Simulation summary

Compound	Symmetry	Case	Theory	Remark	Result
the reaction MoO2I2(g) + 2 NH3(g) → Mo(s) + N2(g) + 2 H2O(g) + 2 HI(g)	-	-	CCSD(T) with measured sublimation enthalpies	-	ΔH_298K for the reaction 0.45 eV
clean Ru(0001)	-	reaction AlMe3 → C3H8Al* + H* (by C-H scission; AlMe3 = trimethylaluminium) at a full inhibitor layer of acetic acid (bound by AcOH → C2H3O2* + ½ H2; 7.6 per nm²), less one molecule per cell,, 10 Pa gas pressure, 1.57 nm² cell	transition-state theory on r²SCAN+rVV10	not checked against measurements; an unconfirmed saddle; assumes that the H is carried off; the inhibitors move aside, over an unknown barrier; with estimated vibrations	common logarithm of the net per-site reaction rate in s⁻¹ at 150 °C, competition from other reactions ignored 4.3; common logarithm of the net per-site reaction rate in s⁻¹ at 250 °C, competition from other reactions ignored 3.6; common logarithm of the net per-site reaction rate in s⁻¹ at 350 °C, competition from other reactions ignored 2.9
α-quartz SiO2	-	S substituting for O neighboring a vacant O site, overall spin moment 1 μB when the defect charge is +1, 0 μB when it is 0, metastable arrangement when it is 0	HSE	one charge is never the lowest (negative U)	generalized coordinate change ΔQ, charge states +1/0 2.66 amu^½ Å; ΔR_max between charge states +1 and 0 0.38 Å
(111) surface of silicon with one F atop every top-layer Si atom	-	etch step F2(g) → F (on a further Si) + F (on its neighbour Si and a further Si), with the surface's Si-Si parted (the first reaction of F2 near the Si-Si back bond of (*Si)3SiF), in-plane supercell area: 1.15 nm2	rev-vdW-DF2//r²SCAN+rVV10	not checked against measurements	adsorption energy before reaction (negative if bound) -0.07 eV; E(product) − E(separated reactants) -5.35 eV
solid SnF4	I4/mmm	etch reaction SnF4(s) + HCOOH(g) → SnF3(HCOO)(g) + HF(g)	ωB97M-V//r²SCAN+rVV10	only r2SCAN+rVV10 has a lab check's verdict	ΔE_rxn per atom removed (overall reaction) 1.78 eV
amorphous InGaZnO4 with a low mass density of 5.24 g cm⁻³	-	In atom (bonded to 5 O; 2.74 Å from the defect) at interstitial H (charge +1; as a hydroxyl; nearest metals Zn at 2.6 Å, In at 2.6 Å, In at 2.7 Å, Zn at 2.9 Å and Zn at 3.1 Å)	HSE06 on r²SCAN geometries	such values missed their lab check, which had only other elements; a learned potential made the glass	C_Q (e²qQ/h) of ¹¹⁵In 266 MHz
reaction Al(iPr-amd)* → Al* + iPr-amd* on Co(0001)	-	iPr-amd: N,N'-diisopropylacetamidinate	optB88-vdW//rev-vdW-DF2	the same calculation in rev-vdW-DF2 missed its lab check; DFT didn't follow the whole path	activation energy (Ea) relative to the adsorbed reactant state 1.52 eV
gaseous In(vinyl)2⁻	-	singlet, anion of: divinylindium	ωB97X-D3(BJ)	-	distance between the central In atom and a coordinating C atom 2.282 Å; C–In–C angle 94 °
bare Ge(100), with buckled dimers (p(2×2))	-	etch step CH3Cl(g) → CH3 (on 1 Ge) + Cl (on 1 Ge) (CH3Cl breaking its C-Cl bond), 1.28 nm² cell	RPBE//r²SCAN+rVV10	not checked against measurements	adsorption energy before reaction (negative if bound) 0.12 eV; E(product) − E(separated reactants) -1.58 eV
[VOF3(OH)(H2O)]⁻ anion in water	-	singlet with an octahedral ligand arrangement	B3LYP-D4/C-PCM with 12 explicit outer waters	-	mean distance from vanadium to the coordinated fluorine atoms 1.866 Å; mean V–oxo bond distance 1.570 Å; mean V–OH bond distance 1.797 Å; mean V–O(H2O) bond length 2.555 Å; number of solute–outer water hydrogen bonds with the solute as donor 3; no. of H-bonds accepted from outer H₂O 7
the gas-phase reaction SiCl3(SH) → SiCl3 + SH	-	-	r²SCAN-D4//PBE0-D3(BJ)	not checked against measurements	enthalpy of bond dissociation at 298 K 354.8 kJ/mol
wurtzite GaN	P63mc	Na on Ga's site, charge +1, spin 3/2, about C3v symmetry, nucleus: Na with 4 N at 2.22 to 2.23 Å, part of the defect, 2.23 Å from the atom with the most spin	DD-PBE0 on HSE06 geometries	the isotropic part lacks core polarization	isotropic hyperfine constant A_iso of ²³Na -21.0 MHz; ²³Na axial hyperfine parameter b (with A∥ = a + 2b) -1.61 MHz
Ti substituting for Si at the metastable form of the coincidence interface of C54 TiSi2(001) with N-terminated TiN(111)	-	one antisite atom per 1.38 nm², matched at 7:19 surface cells, rotated by 4.2°, TiN strained by -3.1% and -3.6%, with a the shortest axis and c the longest	RPBE	the same calculation in r2SCAN missed its lab check; an idealized interface, with no sites tried inside the TiN; the clean interface may be only metastable; the fracture surfaces are metastable; the host has moments that may be an artifact; the conductor would break within itself first	Rice–Wang cohesion change ΔW_sep per antisite atom on the TiSi2 fracture surface (negative means embrittling, positive means strengthening) 1.63 eV
clean Cu(111)	-	one impact of a neutral 35 eV Ar atom, impact along the surface normal, target point offset 0.1 Å from the highest Cu, initial lateral distances 0.10 Å to top Cu and 1.36 Å to subsurface Cu (2.1 Å deep), substrate temperature 0 K, depths referenced to the highest host atom, positive inward	r²SCAN molecular dynamics	one trajectory, not a mean	projectile depth at 1 fs -3.97 Å; projectile depth at 6 fs -3.32 Å; projectile depth at 11 fs -2.67 Å; projectile depth at 16 fs -2.02 Å; projectile depth at 21.4 fs -1.38 Å; projectile depth at 23.9 fs -1.19 Å
Ge-O• defect near the GeO2/Ge(001) interface in interface model 2	-	a-GeO2 side of interface 2, d = 4.3 Å	HISS	one site in one model; shallow levels aren't counted	defect charge stable across the Ge bandgap -1 e
isolated system of one neutral gallium atom and one neutral selenium atom	-	lowest electronic state found, relative to the separated-atom limit	scalar-relativistic CCSD(T)	not checked against measurements	interatomic potential at 0.25 Å 10695.6 eV; interatomic potential at 0.6 Å 936.8 eV; interatomic potential at 0.7 Å 543.7 eV; interatomic potential at 0.8 Å 304.2 eV; interatomic potential at 0.9 Å 177.5 eV; interatomic potential at 1 Å 107.9 eV